{"formula": "monoclinic Ba3Sr6Mg6Cu6As4P8", "sg": "C2/m, #12", "xc": "HSE06", "formation energy [eV/atom]": -0.98}
{"formula": "monoclinic magnesium nickel gallium oxide (Mg4Ni3Ga2O10)", "sg": "C2/m, #12", "xc": "HSE06", "formation energy [eV/atom]": -2.12}
{"formula": "tetragonal Ni-Sn compound Ni2Sn", "sg": "P4/nmm, #129", "xc": "r2SCAN", "formation energy [eV/atom]": -0.09}
{"formula": "rhombohedral titanium tungsten carbide (TiW3C4)", "sg": "R3m, #160", "xc": "r2SCAN", "formation energy [eV/atom]": -0.36}
{"formula": "monoclinic gallium(III) sulfide", "sg": "Cc, #9", "xc": "r2SCAN", "formation energy [eV/atom]": -0.81, "measured": "formation enthalpy -122.8 kcal/mol (298 K)"}
{"formula": "SrCoAl4", "sg": "Cmcm", "xc": "r2SCAN", "formation energy [eV/atom]": -0.23}
{"formula": "ZnInAsTe", "sg": "Cc", "case": "no spin", "xc": "r2SCAN+rVV10", "formation energy [eV/atom]": -0.42}
{"formula": "Li4MgZn2S5", "sg": "P-4m2", "xc": "r2SCAN", "formation energy [eV/atom]": -1.34}
{"formula": "Mg4Se3Br2", "sg": "Fdd2", "xc": "r2SCAN+rVV10", "formation energy [eV/atom]": -1.55}
{"formula": "cubic sodium titanium sulfide (NaTi4S8)", "sg": "F-43m, #216", "xc": "r2SCAN", "formation energy [eV/atom]": -1.46}
{"formula": "orthorhombic technetium cobalt germanide (Tc5CoGe2)", "sg": "Amm2, #38", "xc": "r2SCAN", "formation energy [eV/atom]": 0.05}
{"formula": "orthorhombic indium aluminum oxide (InAlO3)", "sg": "Pna2_1, #33", "xc": "r2SCAN", "formation energy [eV/atom]": -2.50}
{"formula": "tetragonal scandium vanadium tungsten nitride (Sc6V7W2N5)", "sg": "P4/nmm, #129", "xc": "r2SCAN", "formation energy [eV/atom]": -1.07}
{"formula": "tetragonal barium thulium copper oxide (Ba2TmCu3O6)", "sg": "P4/mmm, #123", "xc": "r2SCAN", "formation energy [eV/atom]": -2.15}
{"formula": "orthorhombic lithium niobium vanadium oxide (Li3Nb2VO6)", "sg": "Cmcm, #63", "xc": "r2SCAN", "formation energy [eV/atom]": -2.59}
{"formula": "orthorhombic CsPr5Ru9Ir3Si10Sb2", "sg": "Pmm2, #25", "xc": "r2SCAN", "formation energy [eV/atom]": -0.85}
{"formula": "tetragonal strontium magnesium ruthenium oxide (Sr4Mg2RuO4)", "sg": "I4/mmm, #139", "xc": "r2SCAN+rVV10", "formation energy [eV/atom]": -2.14}
{"formula": "rhombohedral platinum telluride (Pt2Te3)", "sg": "R-3m, #166", "xc": "rev-vdW-DF2", "formation energy [eV/atom]": -0.37}
{"formula": "trigonal indium tin niobium sulfide (InSnNb2S4)", "sg": "P3m1, #156", "xc": "r2SCAN", "formation energy [eV/atom]": -0.94}
{"formula": "tetragonal cobalt palladium boride (Co5Pd10B)", "sg": "I4, #79", "xc": "r2SCAN", "formation energy [eV/atom]": -0.04}
{"formula": "trigonal Cs2Ba2Mn3TeO12", "sg": "P-3m1, #164", "xc": "r2SCAN+U", "formation energy [eV/atom]": -2.05}
{"formula": "rhombohedral Li15Ni2Co15C64O64", "sg": "R3m, #160", "xc": "r2SCAN", "formation energy [eV/atom]": -0.82}
{"formula": "triclinic Sr16Ge3As2Te7", "sg": "P1, #1", "xc": "r2SCAN+rVV10", "formation energy [eV/atom]": -1.45}
{"formula": "KThIr3Si3", "sg": "P4/nmm", "xc": "r2SCAN+rVV10", "formation energy [eV/atom]": -0.89}